DFT results

Crystal & Functional & Remark & Migration energy of the substitutional scandium–rhodium vacancy complex along [1-10] [eV] & Migration energy of the substitutional scandium–rhodium vacancy complex along [33-2] [eV] \\
\hline
Sc diffusion along the Σ11 symmetric tilt grain boundary of fcc Rh with boundary plane (113) and tilt axis [1-10] & r2SCAN & this method missed its lab check & 1.65 & 2.38 \\